Relaxed structures from a DFT study of interstitial H near the interface of amorphous HfO2 on amorphous SiO2

They can include metastable forms and reference structures, such as a clean host or a free molecule. Learned potentials proposed many of the starting structures, and made any amorphous part.

A periodic cell (HHf40O150Si35, charge +2, net moment 1 μB), relaxed in HSE06:
226
Lattice="11 0 0 0 11 0 0 0 24.3671" pbc="T T T"
O 7.016 3.629 0.109
Hf 8.023 7.331 0.119
Si 8.012 2.337 0.175
Hf 3.251 10.697 0.241
O 0.792 8.601 0.46
O 1.184 3.259 0.614
O 7.069 1.193 0.922
Hf 4.344 7.57 0.884
O 9.321 2.791 1.071
Hf 10.569 4.639 1.088
Hf 10.779 10.195 1.199
O 1.534 0.215 1.307
O 6.25 8.021 1.263
O 8.728 5.744 1.386
O 9.045 8.668 1.414
Hf 7.304 10.053 1.491
O 3.938 0.813 1.884
O 3.367 9.207 1.894
O 9.131 0.13 1.981
Hf 2.216 2.054 2.074
O 0.622 5.87 2.314
O 4.17 3.291 2.405
O 3.44 6.663 2.461
Hf 5.67 1.89 2.619
O 7.406 2.921 2.944
O 0.243 9.076 2.946
O 5.842 10.771 2.894
O 0.284 1.664 3.033
Hf 9.295 1.87 3.091
Hf 7.866 4.888 3.08
O 9.828 4.122 3.221
Hf 1.708 7.649 3.235
O 7.633 9.218 3.346
Hf 3.926 4.948 3.531
O 5.926 5.424 3.508
Hf 9.389 8.295 3.47
Hf 3.716 10.422 3.502
O 1.814 3.621 3.565
O 2.553 0.977 3.939
O 8.291 6.65 4.121
Hf 0.353 5.057 4.272
O 8.264 0.594 4.381
O 10.938 7.112 4.487
O 2.78 8.765 4.501
O 5.39 1.691 4.577
O 2.232 6.001 4.616
Hf 6.687 10.194 4.835
Hf 1.11 1.879 5.014
O 10.035 2.32 5.213
O 4.692 10.237 5.218
O 4.031 3.975 5.325
O 7.669 4.441 5.311
Hf 6.62 6.325 5.426
O 6.196 8.277 5.409
O 9.349 9.009 5.404
O 4.577 6.396 5.627
O 0.334 0.119 5.741
O 1.355 3.894 5.737
Hf 9.244 0.344 6.127
O 10.256 5.279 6.059
Hf 4.188 8.461 6.192
Hf 4.503 2.202 6.29
Hf 9.893 7.284 6.362
Hf 9.04 3.643 6.52
Hf 2.985 5.311 6.49
O 2.49 1.725 6.608
O 7.34 10.674 6.694
O 7.981 6.686 6.98
O 8.424 1.846 7.171
O 0.549 7.968 7.238
O 2.833 9.815 7.331
Hf 0.867 10.02 7.31
O 4.941 0.608 7.516
O 3.171 7.099 7.489
O 5.959 2.898 7.567
O 9.84 10.31 7.805
O 0.082 3.144 7.895
O 3.44 3.804 7.941
O 5.117 8.777 7.953
O 1.426 5.439 8.105
Hf 6.822 0.982 8.235
O 5.669 5.769 8.339
O 8.785 4.263 8.43
Hf 1.848 2.268 8.508
O 0.924 0.489 8.702
H 2.094 5.009 8.672
Hf 7.707 6.032 8.934
Hf 1.78 7.447 9.003
Hf 4.078 10.44 8.97
O 9.736 6.53 9.102
Hf 5.163 3.928 9.205
Hf 10.706 4.616 9.252
Hf 4.871 7.433 9.403
O 3.394 1.385 9.505
O 0.446 8.936 9.628
O 6.129 10.484 9.582
O 8.463 1.122 9.662
O 3.189 8.691 9.675
O 6.923 7.62 9.818
Hf 10.116 10.819 9.776
O 3.365 6.143 10.002
O 5.995 2.192 10.061
O 1.358 3.549 10.243
O 6.922 4.579 10.193
O 0.856 6.19 10.479
Hf 7.955 2.867 10.649
O 9.051 9.305 10.661
O 9.82 3.703 10.859
O 3.995 3.783 10.948
Hf 10.315 7.648 10.863
Hf 7.05 9.387 11.019
O 10.856 0.941 11.16
O 5.106 8.413 11.302
O 3.947 10.699 11.295
Hf 4.174 1.772 11.441
Hf 2.52 5.114 11.538
O 8.866 6.632 11.826
Hf 0.268 2.653 11.923
Si 4.176 9.393 12.23
O 7.293 10.923 12.186
O 2.364 2.01 12.369
O 7.877 2.431 12.51
O 0.318 7.824 12.512
O 5.43 1.654 12.918
O 0.991 4.41 12.98
O 7.213 8.217 12.972
O 2.888 8.769 12.967
Si 6.973 1.207 13.105
O 3.466 5.931 13.051
Si 8.329 7.035 13.28
O 5.194 9.77 13.46
O 0.318 1.976 13.794
Si 1.843 1.496 13.872
O 1.965 10.924 13.931
O 7.663 5.833 14.108
Si 0.018 7.624 14.078
O 9.412 7.774 14.227
Si 6.152 8.689 14.18
O 9.642 4.203 14.272
Si 2.243 9.412 14.331
Si 4.313 6.061 14.422
O 5.346 7.332 14.45
Si 0.225 4.62 14.462
O 7.373 0.916 14.629
O 5.047 4.627 14.629
O 0.43 6.199 14.677
O 0.877 8.742 14.839
O 2.804 2.191 14.929
Si 8.372 4.781 15.131
O 7.075 9.385 15.306
O 3.293 9.339 15.54
O 7.209 3.82 15.742
O 0.709 3.931 15.832
O 3.463 6.304 15.79
Si 7.702 10.845 15.772
Si 5.596 3.914 15.987
O 9.274 10.946 16.176
O 4.953 2.453 16.294
Si 3.401 2.018 16.425
O 9.078 5.522 16.373
O 0.334 1.48 16.841
O 3.079 0.537 16.948
Si 3.366 9.964 17.025
O 6.977 0.241 17.145
Si 0.909 2.99 17.133
O 5.063 4.819 17.238
Si 4.181 6.19 17.247
Si 10.031 0.69 17.415
O 2.51 2.968 17.386
O 5.278 7.341 17.531
O 4.848 9.864 17.547
Si 8.925 5.751 17.955
O 2.438 9.098 18.014
O 9.173 1.835 18.205
O 7.611 6.566 18.246
Si 6.182 10.358 18.213
O 3.06 6.462 18.381
O 0.174 3.496 18.487
O 10.197 6.587 18.467
O 10.366 10.589 18.557
O 8.727 4.358 18.732
Si 6.418 7.497 18.662
O 6.96 9.017 18.667
Si 9.691 3.123 19.046
Si 2.603 7.875 19.066
O 5.925 0.262 19.508
O 1.195 7.643 19.749
Si 10.655 7.257 19.85
O 5.899 7.044 20.132
Si 9.88 10.221 20.058
O 3.649 8.334 20.235
O 9.846 8.617 20.208
O 8.417 10.808 20.402
Si 6.991 0.502 20.679
O 9.634 2.877 20.662
O 7.156 2.088 20.84
O 10.429 6.175 21.048
Si 4.714 7.5 21.125
O 10.931 10.898 21.105
Si 8.335 2.846 21.627
O 3.917 6.235 21.744
O 6.335 10.915 22.026
O 7.792 4.307 22.05
O 5.401 8.431 22.292
O 1.033 7.469 22.528
Si 0.426 0.297 22.571
O 0.977 1.837 22.628
Si 10.656 6.555 22.6
O 5.182 4.172 22.71
O 2.582 4.067 22.823
Si 3.863 5.096 22.901
O 1.728 10.246 22.932
O 8.557 2.038 23.041
Si 6.105 9.699 23.016
Si 6.664 4.581 23.183
O 9.423 7.408 23.152
Si 1.938 2.775 23.549
Si 1.607 8.617 23.457
O 10.809 5.315 23.646
O 6.734 6.109 23.63
O 10.412 10.939 23.748
O 3.18 8.573 23.84
O 7.476 9.319 23.813
O 3.029 1.758 24.196
O 3.923 5.877 24.312
O 5.202 10.236 24.273

A periodic cell (HHf40O150Si35, charge +1), relaxed in HSE06:
226
Lattice="11 0 0 0 11 0 0 0 24.3671" pbc="T T T"
O 7.042 3.668 0.099
Hf 8.038 7.366 0.11
Si 8.023 2.364 0.182
Hf 3.278 10.727 0.266
O 0.803 8.637 0.47
O 1.191 3.282 0.577
O 7.072 1.224 0.92
Hf 4.346 7.581 0.928
O 9.338 2.813 1.064
Hf 10.607 4.664 1.119
Hf 10.805 10.237 1.23
O 1.56 0.236 1.33
O 8.735 5.772 1.346
O 6.261 8.037 1.258
O 9.043 8.694 1.42
Hf 7.316 10.087 1.501
O 3.959 0.85 1.887
O 3.414 9.249 1.895
O 9.138 0.161 1.976
Hf 2.24 2.121 2.076
O 0.615 5.923 2.324
O 4.213 3.314 2.445
O 3.416 6.685 2.484
Hf 5.687 1.915 2.639
O 7.414 2.959 2.92
O 5.845 10.791 2.894
O 0.295 1.694 3.035
Hf 7.841 4.934 3.014
O 0.235 9.088 2.958
Hf 9.322 1.918 3.086
O 9.812 4.171 3.202
Hf 1.674 7.631 3.26
O 1.804 3.661 3.413
O 7.644 9.265 3.361
O 5.901 5.475 3.455
Hf 9.381 8.305 3.468
Hf 3.695 10.461 3.516
Hf 3.886 4.967 3.598
O 2.604 1.069 3.962
O 8.265 6.669 4.072
Hf 0.385 5.025 4.323
O 8.271 0.641 4.376
O 10.926 7.118 4.505
O 2.756 8.793 4.501
O 5.473 1.681 4.612
O 2.204 6.016 4.637
Hf 6.672 10.243 4.836
Hf 1.17 2.045 5.016
O 10.021 2.402 5.191
O 4.677 10.247 5.218
O 3.949 3.925 5.344
O 7.529 4.458 5.257
Hf 6.569 6.358 5.371
O 6.162 8.306 5.37
O 9.36 9.031 5.404
O 4.552 6.349 5.606
O 0.357 0.228 5.712
O 1.285 3.918 5.848
O 10.13 5.293 5.986
Hf 9.282 0.383 6.094
Hf 4.158 8.419 6.157
Hf 4.536 2.206 6.294
Hf 8.914 3.709 6.406
Hf 9.9 7.309 6.351
O 2.518 1.715 6.641
Hf 2.802 5.202 6.592
O 7.382 10.697 6.689
O 7.959 6.711 6.954
O 8.504 1.871 7.197
O 0.527 8.059 7.239
Hf 0.94 10.094 7.225
O 2.893 9.82 7.275
O 4.983 0.612 7.531
O 3.121 7.065 7.454
O 6.034 2.887 7.564
O 9.917 10.378 7.795
O 5.12 8.73 7.928
O 3.502 3.735 7.968
O 1.249 5.455 8.043
O 10.987 2.898 8.089
Hf 6.876 0.966 8.241
H 10.253 2.307 8.306
O 8.889 4.344 8.324
O 5.669 5.75 8.381
Hf 1.992 2.271 8.559
O 1.051 0.446 8.713
Hf 7.726 6.03 8.895
Hf 4.106 10.391 8.931
Hf 1.753 7.358 8.957
Hf 5.226 3.898 9.206
Hf 10.784 4.729 9.244
O 9.72 6.569 9.181
Hf 4.867 7.413 9.407
O 3.454 1.359 9.526
O 3.179 8.669 9.622
O 6.165 10.445 9.564
O 8.536 1.105 9.655
O 0.45 8.898 9.702
O 6.932 7.594 9.837
Hf 10.227 10.72 9.779
O 3.363 6.152 10.019
O 6.04 2.154 10.082
O 7.017 4.523 10.142
O 1.413 3.547 10.264
O 0.846 6.167 10.531
Hf 8.014 2.815 10.672
O 9.065 9.286 10.69
O 9.853 3.682 10.829
O 4.054 3.762 10.945
Hf 10.337 7.639 10.932
Hf 7.066 9.362 11.012
O 10.899 0.931 11.128
O 5.111 8.398 11.309
O 3.973 10.685 11.306
Hf 4.23 1.752 11.459
Hf 2.546 5.085 11.498
Hf 0.298 2.65 11.888
O 8.909 6.617 11.924
Si 4.192 9.382 12.239
O 7.291 10.912 12.177
O 2.407 1.987 12.371
O 7.917 2.407 12.541
O 0.345 7.855 12.578
O 5.462 1.651 12.956
O 0.991 4.394 12.977
O 3.472 5.896 13.046
O 7.237 8.217 13.008
O 2.912 8.757 12.991
Si 7.002 1.185 13.115
Si 8.358 7.051 13.354
O 5.209 9.763 13.471
O 0.333 1.962 13.768
Si 1.853 1.477 13.859
O 1.953 10.902 13.948
Si 0.042 7.623 14.134
O 7.678 5.864 14.196
Si 6.153 8.675 14.193
O 9.636 4.192 14.28
O 9.437 7.801 14.304
Si 0.226 4.599 14.448
Si 4.313 6.042 14.411
O 5.339 7.319 14.44
Si 2.271 9.399 14.355
O 7.41 0.878 14.634
O 5.061 4.615 14.634
O 0.426 6.175 14.695
O 2.807 2.164 14.932
O 0.934 8.707 14.912
Si 8.387 4.767 15.165
O 7.059 9.36 15.343
O 3.343 9.357 15.552
O 7.217 3.804 15.762
O 0.711 3.904 15.818
O 3.469 6.289 15.786
Si 7.698 10.818 15.793
Si 5.603 3.906 15.994
O 9.262 10.909 16.225
O 4.952 2.449 16.303
Si 3.4 2.011 16.427
O 9.116 5.465 16.417
O 0.328 1.466 16.846
O 3.087 0.536 16.971
Si 3.369 9.963 17.046
O 6.939 0.245 17.14
Si 0.905 2.978 17.124
O 5.071 4.815 17.243
Si 4.194 6.189 17.238
Si 10.035 0.675 17.439
O 2.505 2.961 17.385
O 5.297 7.339 17.509
O 4.823 9.852 17.638
Si 8.934 5.73 17.988
O 2.415 9.086 18
O 9.177 1.823 18.226
O 7.615 6.553 18.237
Si 6.186 10.358 18.232
O 3.079 6.466 18.377
O 0.171 3.494 18.476
O 10.198 6.575 18.5
Si 6.431 7.499 18.648
O 6.988 9.016 18.645
O 10.394 10.587 18.583
O 8.726 4.348 18.781
Si 9.702 3.112 19.064
Si 2.61 7.874 19.063
O 5.957 0.262 19.529
O 1.209 7.627 19.753
Si 10.67 7.251 19.876
O 5.904 7.063 20.117
Si 9.907 10.219 20.084
O 3.657 8.351 20.22
O 9.866 8.615 20.225
O 8.442 10.804 20.419
Si 7.025 0.52 20.693
O 9.675 2.869 20.68
O 7.199 2.107 20.818
O 10.456 6.178 21.078
Si 4.728 7.531 21.121
O 10.958 10.894 21.124
Si 8.364 2.86 21.634
O 3.939 6.269 21.75
O 7.821 4.324 22.037
O 6.365 10.965 22.045
O 5.42 8.487 22.257
O 1.057 7.504 22.536
Si 0.461 0.314 22.585
O 1.013 1.853 22.601
Si 10.682 6.587 22.627
O 5.21 4.203 22.694
O 2.613 4.09 22.809
Si 3.889 5.123 22.905
O 1.762 10.267 22.943
O 8.562 2.051 23.045
Si 6.12 9.736 23.019
O 9.446 7.452 23.148
Si 6.693 4.614 23.169
Si 1.962 2.796 23.535
Si 1.633 8.643 23.479
O 6.762 6.146 23.588
O 10.838 5.357 23.673
O 7.49 9.349 23.811
O 10.447 10.975 23.765
O 3.204 8.582 23.861
O 3.053 1.784 24.186
O 3.95 5.894 24.318
O 5.222 10.274 24.269

A periodic cell (HHf40O150Si35, net moment 1 μB), relaxed in HSE06:
226
Lattice="11 0 0 0 11 0 0 0 24.3671" pbc="T T T"
O 7.06 3.659 0.115
Hf 8.023 7.377 0.127
Si 8.056 2.36 0.202
Hf 3.262 10.741 0.319
O 0.821 8.63 0.499
O 1.168 3.289 0.578
O 7.11 1.208 0.914
Hf 4.332 7.587 0.962
O 9.355 2.814 1.093
Hf 10.604 4.676 1.132
O 8.722 5.767 1.33
O 6.247 8.056 1.258
Hf 10.808 10.221 1.25
O 1.523 0.271 1.378
O 9.046 8.701 1.424
Hf 7.349 10.101 1.534
O 3.958 0.857 1.926
O 3.45 9.289 1.912
O 9.181 0.18 2.034
Hf 2.268 2.187 2.12
O 0.551 5.985 2.326
O 4.258 3.3 2.423
O 3.383 6.713 2.509
Hf 5.704 1.906 2.665
O 7.446 2.912 2.95
O 5.88 10.799 2.919
Hf 7.82 4.912 2.991
O 0.221 9.09 2.991
O 0.341 1.841 3.139
Hf 9.326 1.912 3.175
O 1.938 3.888 3.235
O 9.806 4.171 3.219
Hf 1.645 7.637 3.314
O 5.894 5.44 3.416
O 7.654 9.249 3.365
Hf 9.378 8.262 3.5
Hf 3.822 4.95 3.568
Hf 3.712 10.49 3.558
O 2.602 1.111 4.005
O 8.229 6.631 4.028
Hf 0.372 5.021 4.32
O 8.318 0.606 4.458
O 10.899 7.094 4.536
O 2.764 8.825 4.506
O 5.438 1.695 4.622
O 2.17 6.051 4.681
Hf 6.729 10.208 4.884
Hf 1.106 1.929 5.125
O 7.524 4.434 5.244
O 4.722 10.232 5.229
O 9.99 2.382 5.273
O 3.936 3.939 5.337
Hf 6.553 6.318 5.341
O 6.184 8.275 5.389
O 9.286 8.929 5.418
O 4.537 6.353 5.56
O 1.294 3.869 5.747
O 0.328 0.141 5.769
O 10.138 5.275 6.028
Hf 4.178 8.406 6.154
Hf 9.255 0.377 6.269
Hf 4.497 2.227 6.302
Hf 8.883 3.707 6.443
Hf 9.892 7.281 6.433
Hf 2.792 5.201 6.572
O 2.508 1.702 6.679
O 7.353 10.664 6.771
O 7.929 6.633 6.947
O 8.279 1.921 7.152
O 0.631 7.945 7.175
O 2.886 9.774 7.266
Hf 0.916 9.984 7.287
O 4.921 0.616 7.521
O 3.208 7.018 7.492
O 5.929 2.93 7.605
O 9.878 10.082 7.754
O 5.124 8.751 7.924
O 3.453 3.739 7.976
O 1.265 5.42 8.024
O 0.014 2.916 8.064
H 10.411 2.118 8.202
Hf 6.773 1.016 8.262
O 8.847 4.299 8.404
O 5.676 5.761 8.359
Hf 1.983 2.267 8.589
O 1.034 0.433 8.685
Hf 7.716 6.035 8.9
Hf 1.778 7.312 8.93
Hf 4.056 10.379 8.925
O 9.746 6.602 9.049
Hf 5.157 3.957 9.237
Hf 10.782 4.711 9.228
Hf 4.87 7.418 9.386
O 3.438 1.341 9.553
O 3.187 8.64 9.633
O 0.509 8.88 9.573
O 6.086 10.473 9.588
O 8.411 1.126 9.666
Hf 10.15 10.884 9.652
O 6.928 7.617 9.805
O 3.41 6.098 10.02
O 5.99 2.205 10.098
O 6.952 4.581 10.186
O 1.397 3.55 10.282
O 0.844 6.171 10.498
Hf 8 2.886 10.628
O 9.051 9.335 10.579
Hf 10.346 7.729 10.809
O 9.851 3.715 10.851
O 4.011 3.748 10.99
Hf 7.069 9.386 10.964
O 10.89 0.946 11.109
O 5.113 8.394 11.308
O 3.938 10.677 11.338
Hf 4.238 1.737 11.463
Hf 2.53 5.086 11.502
O 8.911 6.647 11.787
Hf 0.279 2.644 11.89
Si 4.192 9.368 12.241
O 7.3 10.892 12.187
O 2.399 1.978 12.371
O 7.924 2.412 12.492
O 0.323 7.887 12.495
O 7.236 8.206 12.943
O 5.479 1.642 12.963
O 1 4.383 12.993
O 2.915 8.739 13.007
Si 7.027 1.19 13.088
O 3.46 5.909 13.056
Si 8.36 7.029 13.231
O 5.203 9.748 13.483
O 0.33 1.948 13.777
Si 1.855 1.48 13.854
Si 0.031 7.632 14.049
O 1.996 10.91 13.98
O 7.687 5.821 14.056
O 9.424 7.761 14.213
Si 6.184 8.664 14.152
O 9.656 4.2 14.322
Si 4.325 6.051 14.402
O 5.38 7.304 14.429
Si 2.266 9.392 14.355
Si 0.244 4.617 14.453
O 7.468 0.896 14.608
O 5.057 4.616 14.626
O 0.441 6.201 14.648
O 2.799 2.188 14.931
O 0.893 8.724 14.853
Si 8.374 4.808 15.125
O 7.105 9.353 15.291
O 3.304 9.313 15.584
O 7.225 3.827 15.737
O 0.726 3.947 15.843
O 3.51 6.313 15.795
Si 7.714 10.817 15.756
Si 5.612 3.909 15.978
O 9.266 10.895 16.241
O 4.966 2.45 16.286
Si 3.414 2.014 16.411
O 9.009 5.609 16.373
O 0.335 1.475 16.823
O 3.121 0.533 16.95
O 6.9 0.232 17.076
Si 0.923 2.981 17.12
Si 3.361 9.955 17.058
O 5.09 4.807 17.239
Si 4.258 6.209 17.233
Si 10.058 0.669 17.433
O 2.522 2.951 17.386
O 5.416 7.311 17.477
O 4.809 9.814 17.671
Si 8.953 5.75 17.97
O 2.399 9.118 18.044
O 9.193 1.8 18.233
Si 6.186 10.364 18.207
O 3.166 6.522 18.383
O 7.705 6.59 18.428
O 0.196 3.47 18.486
O 10.268 6.521 18.478
O 7.008 9.043 18.643
O 10.451 10.594 18.578
O 8.745 4.319 18.671
Si 6.469 7.52 18.683
Si 9.713 3.106 19.047
Si 2.63 7.895 19.088
O 5.991 0.297 19.488
O 1.239 7.572 19.761
Si 10.692 7.223 19.862
O 5.872 7.102 20.125
Si 9.942 10.211 20.07
O 9.898 8.604 20.174
O 3.638 8.381 20.273
O 8.474 10.801 20.385
Si 7.056 0.513 20.667
O 9.671 2.912 20.667
O 7.225 2.098 20.823
O 10.445 6.182 21.083
O 10.972 10.875 21.136
Si 4.714 7.547 21.157
Si 8.373 2.871 21.643
O 3.939 6.269 21.774
O 7.804 4.325 22.041
O 6.393 10.935 22.001
O 5.422 8.486 22.29
O 1.033 7.527 22.544
Si 0.46 0.301 22.606
O 1.015 1.84 22.615
Si 10.662 6.602 22.635
O 5.206 4.199 22.725
O 2.61 4.086 22.823
Si 3.884 5.121 22.934
Si 6.112 9.757 23.029
O 1.763 10.265 22.971
O 8.596 2.072 23.052
O 9.418 7.465 23.141
Si 6.692 4.609 23.194
Si 1.637 8.641 23.502
Si 1.95 2.794 23.558
O 6.757 6.142 23.605
O 10.825 5.374 23.677
O 7.472 9.373 23.837
O 10.437 10.953 23.773
O 3.205 8.57 23.883
O 3.044 1.799 24.225
O 5.181 10.342 24.219
O 3.942 5.892 24.346

A periodic cell (HHf40O150Si35, charge -1), relaxed in HSE06:
226
Lattice="11 0 0 0 11 0 0 0 24.3671" pbc="T T T"
O 7.016 3.69 0.051
Si 7.968 2.376 0.177
Hf 8.039 7.357 0.169
Hf 3.338 10.799 0.214
O 1.2 3.264 0.556
O 0.801 8.781 0.592
O 7.009 1.271 0.93
Hf 4.329 7.631 0.888
O 9.285 2.811 1.058
Hf 10.575 4.627 1.147
O 6.244 8.025 1.211
O 1.671 0.287 1.256
O 9.007 8.716 1.425
Hf 10.832 10.47 1.417
O 8.719 5.828 1.5
Hf 7.252 10.102 1.494
O 3.991 0.939 1.87
O 3.498 9.327 1.857
O 8.986 0.15 1.993
Hf 2.216 2.114 2.081
O 0.658 5.866 2.269
O 4.155 3.423 2.545
O 3.449 6.741 2.456
Hf 5.638 1.994 2.74
O 0.131 1.351 2.833
O 5.839 10.839 2.946
O 7.373 3.039 2.983
O 0.199 9.169 3.005
Hf 9.231 1.893 3.112
O 9.822 4.124 3.214
Hf 1.629 7.652 3.212
Hf 7.918 4.989 3.266
O 7.527 9.17 3.327
O 1.468 3.432 3.406
Hf 9.335 8.339 3.437
Hf 3.731 10.485 3.5
O 6.003 5.546 3.65
Hf 4.035 5.141 3.688
O 2.519 1.02 3.916
Hf 0.409 4.999 4.308
O 8.371 6.714 4.346
O 8.187 0.622 4.386
O 10.929 7.128 4.379
O 2.768 8.785 4.429
O 2.207 6.01 4.557
O 5.32 1.731 4.66
Hf 6.681 10.137 4.88
Hf 1.146 1.992 5.046
O 10.024 2.335 5.16
O 4.691 10.194 5.211
O 3.907 3.929 5.323
O 9.305 9.126 5.348
O 7.683 4.469 5.441
O 6.168 8.204 5.487
O 4.487 6.33 5.565
O 0.305 0.19 5.721
Hf 6.556 6.256 5.74
O 1.315 3.921 5.786
O 10.2 5.316 5.986
Hf 9.222 0.371 6.117
Hf 4.129 8.405 6.144
Hf 9.844 7.299 6.207
Hf 4.439 2.263 6.402
Hf 9.14 3.638 6.594
Hf 2.776 5.182 6.594
O 2.424 1.689 6.655
O 7.327 10.683 6.722
O 8.079 6.823 7.069
O 0.468 8.05 7.114
O 8.377 1.88 7.155
O 2.786 9.702 7.307
Hf 0.812 10.065 7.263
O 4.912 0.596 7.532
O 3.212 7.035 7.481
O 5.92 2.922 7.645
O 9.869 10.489 7.847
O 0.028 3.144 7.889
O 3.438 3.739 7.938
O 5.085 8.81 7.899
O 1.252 5.577 7.968
O 5.871 5.816 8.053
Hf 6.793 1.02 8.258
O 8.834 4.317 8.471
Hf 1.768 2.242 8.596
O 1.135 0.311 8.783
Hf 1.701 7.454 8.786
Hf 4.005 10.398 8.924
Hf 7.804 6.078 8.966
Hf 10.857 4.704 9.192
O 9.819 6.555 9.218
Hf 5.1 4.049 9.282
Hf 4.914 7.423 9.337
O 3.4 1.389 9.516
O 0.465 8.962 9.565
O 6.126 10.496 9.575
O 8.478 1.212 9.688
O 3.207 8.538 9.666
H 0.157 1.89 9.831
O 6.944 7.657 9.792
Hf 10.26 0.006 9.876
O 3.864 5.81 9.934
O 5.981 2.254 10.104
O 1.482 3.677 10.197
O 6.885 4.671 10.187
O 1.095 6.314 10.432
Hf 7.985 2.959 10.622
O 9.111 9.375 10.623
Hf 10.405 7.744 10.848
O 9.884 3.717 10.858
Hf 7.11 9.412 10.957
O 3.987 3.687 11.097
O 3.969 10.644 11.232
O 5.139 8.382 11.299
Hf 4.227 1.714 11.423
Hf 2.581 5.138 11.473
O 10.651 0.706 11.662
Hf 0.344 2.556 11.674
O 8.927 6.668 11.778
Si 4.204 9.373 12.201
O 7.305 10.908 12.19
O 2.341 1.749 12.352
O 7.824 2.47 12.469
O 0.394 7.764 12.521
O 1.072 4.316 12.769
O 5.432 1.584 12.965
O 3.477 6.013 13.038
O 7.291 8.21 12.962
O 2.853 8.92 12.955
Si 6.998 1.21 13.078
Si 8.4 7.011 13.244
O 5.217 9.737 13.446
O 0.396 2.33 13.847
Si 1.75 1.431 13.863
O 7.715 5.793 14.046
O 1.45 10.871 14.046
Si 0.104 7.376 14.054
Si 6.216 8.684 14.135
O 9.505 7.657 14.234
O 9.604 4.045 14.282
Si 0.259 4.232 14.304
Si 2.111 9.428 14.317
Si 4.331 6.101 14.395
O 0.418 5.886 14.499
O 5.411 7.334 14.459
O 7.479 0.933 14.599
O 5.032 4.646 14.608
O 2.826 1.934 14.933
O 1.001 8.425 14.895
Si 8.408 4.758 15.098
O 7.133 9.392 15.27
O 3.223 9.569 15.473
O 7.209 3.842 15.734
Si 7.758 10.846 15.733
O 3.508 6.359 15.787
O 0.699 3.865 15.851
Si 5.6 3.918 15.945
O 4.972 2.448 16.232
O 9.319 10.903 16.204
Si 3.439 1.978 16.425
O 9.072 5.541 16.353
O 0.4 1.411 16.877
Si 3.401 9.992 17.006
O 7 0.239 17.098
Si 0.945 2.946 17.132
O 3.202 0.573 17.163
O 5.049 4.784 17.22
Si 4.218 6.182 17.235
O 2.554 2.978 17.338
Si 10.081 0.643 17.437
O 4.913 9.768 17.416
O 5.362 7.275 17.543
Si 8.986 5.73 17.941
O 2.484 9.083 17.968
Si 6.207 10.321 18.134
O 9.212 1.796 18.201
O 7.697 6.545 18.342
O 3.103 6.468 18.376
O 0.234 3.42 18.519
O 10.267 6.538 18.494
O 7.01 9.002 18.611
O 10.42 10.571 18.607
O 8.793 4.318 18.683
Si 6.481 7.478 18.679
Si 9.732 3.08 19.047
Si 2.643 7.885 19.047
O 5.914 0.212 19.437
O 1.241 7.663 19.75
Si 10.707 7.241 19.875
Si 9.884 10.202 20.095
O 5.941 7.083 20.154
O 3.702 8.377 20.187
O 9.875 8.594 20.211
O 8.393 10.759 20.349
Si 6.973 0.471 20.619
O 9.624 2.848 20.658
O 7.156 2.055 20.769
O 10.514 6.192 21.1
Si 4.73 7.539 21.122
O 10.845 10.898 21.203
Si 8.302 2.827 21.604
O 3.898 6.279 21.693
O 7.755 4.299 21.964
O 6.317 10.9 21.965
O 5.388 8.46 22.299
Si 0.403 0.35 22.645
O 0.976 1.883 22.581
O 5.176 4.242 22.663
Si 10.657 6.6 22.667
O 1.01 7.546 22.657
O 2.572 4.127 22.774
Si 3.852 5.154 22.872
O 1.706 10.307 22.946
O 8.493 2.042 23.025
Si 6.143 9.712 23.009
Si 6.67 4.631 23.133
O 9.4 7.448 23.143
Si 1.961 2.808 23.501
O 6.787 6.155 23.558
Si 1.571 8.724 23.572
O 10.767 5.351 23.697
O 7.511 9.342 23.786
O 10.445 0.075 23.882
O 3.169 8.658 23.854
O 3.109 1.807 24.052
O 3.914 5.948 24.265
O 5.284 10.286 24.271
